Computed values

SrMg6Au4 [P-6m2], neutral Mg-on-Au antisite (9-fold site), 33-atom cell; PBEsol; N(E) within ~0.4 eV of EF: 0.448 states/eV per atom
Y2Pd3CuGa4 [P-4m2], neutral Y vacancy, 30-atom cell; SOGGA; N(E) within ~0.4 eV of EF: 0.562 states/eV per atom